D03 Cu3Sn by HSE03 => average DOS within approximately ±0.2 eV of the Fermi level 0.177 states/eV per atom, mean magnitude of the group velocity on the Fermi surface 14.76 10⁵ m/s
Rb3CrTe4 in I-43m, -1.5% biaxial strain in the (001) plane by SOGGA => average DOS within approximately ±0.2 eV of the Fermi level 0.505 states/eV per atom, spin polarization ratio near the Fermi energy 99.80 %, maximum spin magnetic moment on a single atom 1.411 μ_B, strain-induced change in total energy 1.660 meV/atom, half-trace of the in-plane stress tensor (compression negative) -0.462 GPa
tetragonal Al4MnPd5 in P4/mmm by HSE06 (remark: not the ground state; doubtful) => average DOS within approximately ±0.2 eV of the Fermi level 0.302 states/eV per atom
tetragonal FeRh4AuGa2 in P4/mmm, under biaxial strain of +1.5% in the (001) plane by r²SCAN => average DOS within approximately ±0.2 eV of the Fermi level 0.528 states/eV per atom, spin polarization ratio near the Fermi energy -31.34 %, maximum spin magnetic moment on a single atom 3.405 μ_B, M_orb for the most magnetic atomic species 0.056 μ_B
tetragonal Hg8Ge in I4/mmm by r²SCAN+rVV10+SOC => average DOS within approximately ±0.2 eV of the Fermi level 0.387 states/eV per atom
monoclinic ordered TiSi0.75Ge0.25 in P2/m, +4.5% strain applied along the [100] axis by LDA => average DOS within approximately ±0.2 eV of the Fermi level 0.619 states/eV per atom
orthorhombic W5Sn in Cmmm by AM05 => average DOS within approximately ±0.2 eV of the Fermi level 0.767 states/eV per atom
Ca2Au2Cd3 in C2/m by optB86b-vdW => average DOS within approximately ±0.2 eV of the Fermi level 0.427 states/eV per atom
tetragonal AgTl5 in P4/mmm, at the lattice parameters of AgIn5 by PBEsol => average DOS within approximately ±0.2 eV of the Fermi level 0.438 states/eV per atom
tetragonal LaZn3Al in I4mm, under an applied pressure of 2 GPa by r²SCAN => average DOS within approximately ±0.2 eV of the Fermi level 0.392 states/eV per atom
tetragonal NiAu3In in I4mm, under an applied pressure of 20 GPa by vdW-DF3-opt1 => average DOS within approximately ±0.2 eV of the Fermi level 0.447 states/eV per atom
cubic CrMn2Ni in Fm-3m by LDA (VWN) (remark: doubtful) => average DOS within approximately ±0.2 eV of the Fermi level 1.278 states/eV per atom, mean magnitude of the group velocity on the Fermi surface 2.006 10⁵ m/s, spin polarization ratio near the Fermi energy -32.61 %, maximum spin magnetic moment on a single atom 2.724 μ_B
quaternary Heusler MnRhCoSn by PBEsol+SOC => average DOS within approximately ±0.2 eV of the Fermi level 0.298 states/eV per atom, maximum spin magnetic moment on a single atom 3.486 μ_B, largest single-atom μ_orb (magnitude) 0.050 μ_B
tetragonal TaV7 in I4/mmm, under an applied pressure of 4 GPa by HISS => average DOS within approximately ±0.2 eV of the Fermi level 1.065 states/eV per atom
tetragonal Ni3B2 in P4/mbm, under an applied pressure of 6 GPa by WC => average DOS within approximately ±0.2 eV of the Fermi level 0.635 states/eV per atom
ZrVSb in I4/mmm by LDA => average DOS within approximately ±0.2 eV of the Fermi level 0.625 states/eV per atom
orthorhombic TiSiGe in Amm2, under biaxial strain of -0.75% in the (010) plane by r²SCAN => average DOS within approximately ±0.2 eV of the Fermi level 0.247 states/eV per atom, strain-induced change in total energy 1.379 meV/atom, half-trace of the in-plane stress tensor (compression negative) -1.922 GPa
rhombohedral AgTlS2 in R-3m by r²SCAN => average DOS within approximately ±0.2 eV of the Fermi level 0.437 states/eV per atom, mean magnitude of the group velocity on the Fermi surface 4.340 10⁵ m/s
tetragonal TiNi2Al in P4/mmm by HSEsol => average DOS within approximately ±0.2 eV of the Fermi level 0.497 states/eV per atom, mean magnitude of the group velocity on the Fermi surface 4.324 10⁵ m/s
tetragonal Ti5N4 in I4/m by r²SCAN => average DOS within approximately ±0.2 eV of the Fermi level 0.536 states/eV per atom
tetragonal VMnCoGe in P4mm by WC => average DOS within approximately ±0.2 eV of the Fermi level 0.814 states/eV per atom, mean magnitude of the group velocity on the Fermi surface 2.089 10⁵ m/s
monoclinic InAl2GaN3As in Pm by HLE17 => average DOS within approximately ±0.2 eV of the Fermi level 0.052 states/eV per atom
hexagonal Ta4Co3 in P6/mmm by v2-sregTM => average DOS within approximately ±0.2 eV of the Fermi level 0.944 states/eV per atom
monoclinic Cd3Sn2Se2Te3 in C2/m, under biaxial strain of +0.75% in the (001) plane by PBEsol => average DOS within approximately ±0.2 eV of the Fermi level 0.161 states/eV per atom, strain-induced change in total energy 0.698 meV/atom, half-trace of the in-plane stress tensor (compression negative) 0.605 GPa